First-principles data

hexagonal HoIrSn [P-62m] | r2SCAN | calculated density 12.70 g/cm3 | energy relative to the most stable decomposition products -79 meV atom⁻¹ | density of states at the Fermi energy 0.62 per eV per atom
tetragonal Ta4VC5 [I4/m] | r2SCAN | calculated density 12.80 g/cm3 | energy relative to the most stable decomposition products 20 meV atom⁻¹ | density of states at the Fermi energy 0.30 per eV per atom